a free-standing (100) film of 6 cation layers cut from polar orthorhombic (Pca21) HfO2, polar axis c, 1×2 cell, bare, doped with 1 Al for Hf and 1 interstitial H per 51 Å² cell, dopants in the second cation layer | PBEsol on r2SCAN+rVV10 geometries (remark: not checked against measurements; includes a lasting rearrangement of the host) | dopant solution energy (sources: corundum and H2O, sink: monoclinic HfO2) -0.435 eV per Al | doping-induced change in the vacuum level difference (dopant-side surface minus opposite surface) 0.19 eV
a free-standing (101) film of 6 cation layers cut from tetragonal (P42/nmc) ZrO2, indexed on a 3.6 × 3.6 × 5.2 Å cell, bare, doped with 1 Al for Zr and 1 interstitial H per 45 Å² cell, dopants in the outermost cation layer | LDA on r2SCAN+rVV10 geometries (remark: not checked against measurements) | dopant solution energy (sources: corundum and H2O, sink: monoclinic ZrO2) -0.256 eV per Al | doping-induced change in the vacuum level difference (dopant-side surface minus opposite surface) -0.48 eV